Simulation summary

r2SCAN+rVV10 gives an m-ZrO$_{2}$ (001) slab in vacuum (P21/c, 6 cation layers) ((2×1) slab cell, clean, 2 In-for-Zr substitution and 1 V_O per 54 Å² surface unit cell, dopants in the surface cation plane) (remark: not checked against measurements) a mean effective coordination number of In of 4.3, a mean bond length of In of 2.079 Å, a mean Bader charge of In of 1.89 e, a shortest distance from In to In of 3.83 Å, a shortest distance from In to O vacancy of 2.32 Å and a mean change in the bond vectors far from the dopants of 0.03 Å.